{"formula": "OH-terminated α-cristobalite SiO₂(101) with 4.9 single Si-OH groups per nm²", "case": "band of the bend of OH bonded to Ge (the higher in wavenumber of 2 such; one mode per cell) at the reacting site after the step Ge-O-H* + Hf(NMe2)4 → Ge-O-Hf(NMe2)3* + HNMe2 (earlier: GeCl4 binds at O-H and loses Cl as HCl, then H2O replaces the grafted group's Cl with OH, releasing HCl (three times)), cell area 1.6 nm²", "xc": "r2SCAN+rVV10", "remark": "such values missed their lab check in r2SCAN+rVV10; the product may have lower forms", "harmonic frequency [cm⁻¹]": 1298}
{"formula": "β-Si₃N₄(0001) surface terminated with 6.0 NH₂ and 6.0 NH per nm²", "case": "band of the C-C stretch of CH bonded to two C and Ru (mixed with the bend of CH bonded to two C and Ru; 2 modes per cell) at the reacting site after the step N-H* + Ru(EtCp)(dmpd) → N-Ru(EtCp)* + Hdmpd (dmpd = 2,4-dimethylpentadienyl), cell area 1.5 nm²", "xc": "rev-vdW-DF2", "remark": "such values missed their lab check in r2SCAN+rVV10; the product may have lower forms", "intensity-weighted mean harmonic frequency [cm⁻¹]": 1349}
{"formula": "Si(100)-(2×1) with 0.5 ML NH₂ and 0.5 ML H (one of each on every dimer, NH₂ all on one side of the row)", "case": "band of the twist of NH2 bonded to Hf and Si (one mode per cell) at the reacting site after the step N-H* + Hf(NEtMe)4 → N-Hf(NEtMe)3* + HNEtMe, cell area 1.2 nm²", "xc": "r2SCAN+rVV10", "remark": "the product may have lower forms", "harmonic frequency [cm⁻¹]": 940, "ω_harm (D in place of H) [cm⁻¹]": 692}